| formula | system | functional | remark | result |
|---|---|---|---|---|
| the reaction CoH(PF3)4* → Co(PF3)4* + H* on Co/Si-terminated CoSi(100) | - | rev-vdW-DF2 | this method missed its lab check; no saddle was found on the path | maximum energy along the proposed reaction path, relative to the adsorbed reactant 0.28 eV; highest energy on the proposed pathway, relative to the vapor-phase reactant -0.44 eV |
| amorphous multicomponent oxide with In, Ga and Zn cations in a mole ratio of 1:2:1 | Zn atom (neighbours O at 1.95, 2.03 and 2.04 Å; H at 1.73 Å; nearest metal Zn at 2.81 Å; 1.73 Å from the defect) at an O vacancy holding one H (charge 0; as H on metal; the missing O was bonded to 1 In and 2 Zn; nearest metals Zn at 1.8 Å, Zn at 1.8 Å, In at 2.6 Å, Ga at 3.3 Å and Ga at 3.7 Å) | LAK on r2SCAN geometries | a learned potential made the glass; this form is never the stable one in HSE06 | s-projected atomic spin population (PAW sphere) -0.003 electrons; p-orbital spin population in the atom's PAW sphere 0.000 electrons; d-orbital spin population in the atom's PAW sphere 0.007 electrons |